Formula  Space group  Case  Functional  Remark  Result
K2CoSe2  Ibam  -  DFT (PBE)  not the ground state  N(E_F) 0.889 states/eV per atom; spin polarisation of the electronic states near the Fermi level -99.98 %; maximum local spin moment 2.228 Bohr magnetons
trigonal W2NbC3  P-3m1  -  PW91  -  N(E_F) 0.424 states/eV per atom
Ru3PtRh2  P3m1  -2% biaxial strain in the (0001) plane  DFT (PBEsol)  -  N(E_F) 1.147 states/eV per atom
orthorhombic VNiAg  Imm2  -  DFT (PBEsol)  -  N(E_F) 0.744 states/eV per atom; ⟨v_F⟩ 3.085 10⁵ m/s
trigonal NbMoSe3S  P3m1  under biaxial strain of -1.5% in the (0001) plane  PBE+D3(BJ)  -  N(E_F) 0.500 states/eV per atom; E(ε) − E(0) 5.962 meV/atom; average in-plane stress (tensile positive) -3.284 GPa
WVO4  Cmmm  -  r2SCAN meta-GGA  -  N(E_F) 0.271 states/eV per atom; spin polarisation of the electronic states near the Fermi level 70.87 %; maximum local spin moment 1.761 Bohr magnetons
hexagonal Ta3Ru3Ge2Si  P-6  -  DFT (PBEsol)  -  N(E_F) 0.714 states/eV per atom
CrReO6  P4/mmm  at 10 GPa  r2SCAN meta-GGA  -  N(E_F) 0.272 states/eV per atom